Formula & Theory & Energy change of the reaction [eV] \\
\hline
CO-loss channel of F2(H3SiO)Si–OCF & MP2 (PySCF, basis: jun-cc-pV(Q+d)Z) & -2.607 \\